{"compound": "electron-induced cleavage of a free Si(SH)2 molecule into neutral Si(SH), the SH⁺ fragment ion and 2 outgoing electrons", "method": "r²SCAN-D4//ωB97X-D3(BJ)", "remark": "not checked against measurements", "thermochemical threshold energy at 0 K [eV]": 13.85}
{"compound": "e + SiHBr2I → Br + SiHBrI+ + 2e (dissociative ionization, gas phase)", "method": "PBE0-D3(BJ)//ωB97X-D3(BJ)", "remark": "not checked against measurements", "thermochemical threshold energy at 0 K [eV]": 11.32}
{"compound": "second transition state in the aqueous cleavage of the Si-N bond of Si(OH)3-NH2 (a cluster model of silicon nitride) by HF with HCl", "system": "3 further explicit waters, etchant at 1 mol/L, its parts already together, associative path; at this point: Si-N breaks", "method": "B3LYP-D4/C-PCM", "Si-N distance (bond to the leaving group) [Å]": 2.933, "magnitude of the imaginary frequency [cm-1]": 80}
{"compound": "*CH3N(C)CH2CH2N(CH2)CH3 → *CH3N(C)CH2CH2N(CH)CH3 + *H on the Al/Co-terminated CoAl(110) facet", "method": "harmonic transition-state theory on rev-vdW-DF2", "remark": "this method missed its lab check on barriers", "log10 of the forward rate constant in s⁻¹ (200 °C)": 11.7, "log10 of the forward rate constant in s⁻¹ (300 °C)": 12.0, "log10 of the forward rate constant in s⁻¹ (400 °C)": 12.2, "log10 of the backward rate constant in s⁻¹ (300 °C, per site at unit coverages)": 7.3}
{"compound": "an isolated pair of neutral Zn and In atoms", "system": "lowest electronic state found, relative to the separate atoms", "method": "scalar-relativistic Hartree-Fock", "remark": "not checked against measurements", "interaction energy (0.3 Å apart) [eV]": 9118.9, "interaction energy (0.35 Å apart) [eV]": 6111.2, "interaction energy (0.4 Å apart) [eV]": 4276.6, "interaction energy (0.45 Å apart) [eV]": 3077.9, "interaction energy (0.5 Å apart) [eV]": 2191.5, "interaction energy (0.6 Å apart) [eV]": 1170.3}
{"compound": "gaseous Ti(OMe)4(py)", "system": "py: pyridine", "method": "PBE0-D3(BJ)", "dipole moment [D]": 3.69, "HOMO energy [eV]": -7.06, "calculated HOMO-LUMO gap [eV]": 5.67, "zero-point energy [kJ/mol]": 676.7, "standard entropy at 298 K [J/(mol K)]": 626, "harmonic wavenumber of the strongest infrared band [cm-1]": 1149}
{"compound": "isolated system of one neutral technetium atom and one neutral tin atom", "system": "lowest state identified, spin-unrestricted SCF", "method": "scalar-relativistic MP2", "remark": "unlike r2SCAN's", "net number of unpaired spins (1.5 Å apart)": 1, "net number of unpaired spins (1.8 Å apart)": 1}
{"compound": "Ga-Zn-O in the amorphous phase (Ga:Zn at. ratio 2:1)", "system": "Ga atom (with a share of the trapped electrons; neighbours O at 1.86, 1.86 and 2.10 Å; nearest metal Ga at 2.38 Å; 2.36 Å from the defect) at interstitial H (charge -1; as a hydroxyl; nearest metals Ga at 2.4 Å, Ga at 2.4 Å, Ga at 2.5 Å, Ga at 2.5 Å and Ga at 2.6 Å)", "method": "r²SCAN ΔSCF", "remark": "not checked against measurements; a learned potential made the glass; metals trap two of the electrons, and in HSE06 such forms are almost never as stable as charge +1; without the cell's charged background, about 0.2 eV higher per unit of positive charge", "core-level Ga 2p binding-energy shift (relative to its element's mean in the defect-free film) [eV]": -0.19}
{"compound": "2H-MoS2 (P63/mmc) with Ta on 2% of the Mo sites (3.7×10²⁰ cm⁻³)", "system": "bulk layered crystal, periodic array of neutral dopants, at the undoped r2SCAN+rVV10 lattice, no spin-orbit coupling", "method": "r²SCAN on r²SCAN+rVV10 geometries", "remark": "not checked against measurements", "dopant scattering potential for holes (rms matrix element times cell volume, between states 0.46 Å⁻¹ apart and 0.31 eV from the band edge) [eV Å³]": 110}
{"compound": "Zr-Cu-Ag compound ZrCu4Ag", "space_group": "F-43m, no. 216", "system": "after r2SCAN structural relaxation", "method": "r²SCAN + spin-orbit coupling + Boltzmann transport with a constant relaxation time", "remark": "the same calculation in r2SCAN missed its lab check on Hall coefficients for a constant mean free path; the mean Hall coefficient's sign depends on the scattering that is assumed", "ordinary weak-field Hall coefficient at 295 K (negative if electron-like) [×10⁻¹⁰ m³/C]": -0.422}
{"compound": "gas-phase reaction VCl3(OtBu) → VCl3 + OtBu", "method": "a collision-limit estimate on ωB97M(2)//PBE0-D3(BJ)", "remark": "not checked against measurements", "log10 of an upper bound on the high-pressure rate constant in s⁻¹ (200 °C)": -20.7, "log10 of an upper bound on the high-pressure rate constant in s⁻¹ (300 °C)": -13.7, "log10 of an upper bound on the high-pressure rate constant in s⁻¹ (400 °C)": -8.8}
{"compound": "K interstitial in a-Ga2O3", "system": "+1 charge state, average over supercells", "method": "DFT-r2SCAN", "remark": "a learned potential made the glass", "Bader charge of K (at the start of migration) [e]": 0.85, "net spin moment (at the start of migration) [μB]": 0, "distance from K to its nearest atom (at the start of migration) [Å]": 2.54, "strain energy of the glass (at the start of migration) [eV]": 0.45}